DFT results

- NdRhSn (space group P-62m): r2SCAN bulk modulus B_0 108 GPa